First-principles data

LiAgAlBS₄ in I4̄ was studied in r2SCAN, where its bulk modulus equals 69 GPa. matlockite-type BiOBr was studied in r²SCAN+rVV10, where its formation energy equals -1.29 eV per atom. In the lab, it shows a formation enthalpy of -1.03 eV/atom. Within r²SCAN+U+rVV10, CoPO₂Cl₃ in P2₁/c is found to have a largest atomic moment of 2.55 μB, a magnetisation of 0.00 T and a lead of parallel spins over the best other order of -5 meV per magnetic atom. Within HSE06, Nb₆I₁₃F in Cc is found to have a theoretical least direct gap of 0.99 eV and a theoretical band gap with spin-orbit coupling of 0.91 eV. Within the study of doping limits (r²SCAN+rVV10, against HSE06's band edges), GaGeS2 in P-3m1 is found to have a p-type doping limit above the valence-band top of -0.71 eV. Within r2SCAN, CeCoSi₂ in Cmcm is found to have a mean energy of a set of vacancies of 2.03 eV. KCo₄Ga₅ in P4/nmm was studied in r²SCAN+rVV10, where its shear modulus equals 18 GPa and its Young's modulus equals 46 GPa. The (211) surface of HfCr2 in Fd-3m was studied in r2SCAN, where its surface energy equals 2.27 J/m². The (121) surface of Ti4CuGa7Al4 in Immm was studied in r2SCAN, where its surface energy equals 1.37 J/m². Within r2SCAN, Y₁₂Ga₃O₅ in Ia3̄d is found to have a net magnetic moment of 0.00 μB per atom. Within r2SCAN, the (100) CaPoO₃ surface in Pnma is found to have a surface energy of 0.73 J/m². BaZnAl₄Si₂ in P4/mmm was studied in r2SCAN, where its shear modulus equals 30 GPa and its Young's modulus equals 76 GPa. Fe10Ga4Te3 in P63/m was studied in r2SCAN, where its density equals 7.63 g/cm³, its energy above competing phases equals 138 meV/atom, its cohesive energy equals 3.86 eV/atom and its states at Fermi level equals 0.40 per eV per atom. NaPtAsSeS in P2₁ was studied in r2SCAN, where its density-of-states mass of the electrons equals 1.48 mₑ, its density-of-states mass of the holes equals 3.64 mₑ, its mean hole mass in r2SCAN equals 1.07 mₑ, its electrons' least distance to the next band, among the states near their edge equals 0.80 eV, its electron mass in the lightest direction equals 0.43 mₑ and its electron mass in the heaviest direction equals 0.92 mₑ. Cd₄Te₃Se in I4̄2m was studied in HSE06, where its volume equals 33.8 Å³ per atom. Within r²SCAN+rVV10, the (10-1) surface of NaCa3AlAs2Se2 in P21/c is found to have a surface energy of 0.73 J/m². Within r2SCAN, Fe₄GeSiB₂ in I4/mcm is found to have a density of 7.13 g/cm³, a cohesive energy of 5.01 eV/atom and a states at Fermi level of 0.264 per eV per atom. Within r2SCAN, Ba3Ru2O9 in Cmcm (remark: the magnetic order is undecided) is found to have a net magnetic moment of 0.29 μB per atom. the (112) Ta₃Be₂Si surface in Cmcm was studied in r2SCAN, where its surface energy equals 3.23 J/m². An Ag atom occupying a Cd lattice site (AgCd) in LiMg₂CdAlS₅ in Cc was studied in r²SCAN+rVV10, against HSE06's band edges, where its defect's acceptor level, above the valence-band top equals 1.14 eV, its defect's deepest level, from the nearer band edge equals 1.14 eV, its peak energy of the acceptor's emission equals 2.22 eV and its defect's classical barrier to capture equals 3.01 eV. Within r2SCAN, U4Tc7Ge6 in Im-3m is found to have a density of 11.95 g/cm³, an energy above competing phases of -114 meV/atom, a cohesive energy of 5.71 eV/atom and a states at Fermi level of 0.50 per eV per atom. Within PBEsol, Cu24Al7Sn in Fm-3m is found to have a density of 7.78 g/cm³, an energy above competing phases of 36 meV/atom and a states at Fermi level of 0.26 per eV per atom. the (211) TaMnCo₂ surface in Fm3̄m was studied in r2SCAN, where its work function equals 4.09 eV. Within r2SCAN, La₄Be₆₁Si₆ in P321 is found to have a formation energy of -0.09 eV per atom. Within RPBE, the (0001) WPd₂Ag surface in P6₃/mmc is found to have an adsorption energy of H by RPBE of 0.16 eV. Within HSE06, YAG (Y₃Al₅O₁₂) is found to have a theoretical band gap of 6.25 eV. When it is measured, the optical gap is 6.2 eV (garnet, approximate, ultraviolet absorption). Li3Ti3V5Co8Si8 in Pmm2 was studied in r2SCAN, where its bulk modulus equals 187 GPa. Within r²SCAN+U, Ni8Cr2O11 in P-1 is found to have a density of 6.26 g/cm³ and an energy above competing phases of 34 meV/atom. Within r2SCAN, SrMg₂AlN₃ in Pnnm is found to have a net magnetic moment of 0.00 μB per atom. Within r2SCAN, the (112) surface of Sc2Ge2O7 in C2/c is found to have a surface energy of 1.20 J/m². Within r²SCAN+rVV10, BaCd₄Al₁₂Se₉S₁₂ in Pmn2₁ is found to have a net magnetic moment of 0.00 μB per atom. Within RPBE, Pd7PtIn2Al2 in Pm (remark: −0.97 eV on another face) is found to have an adsorption energy of CO by RPBE of -1.25 eV.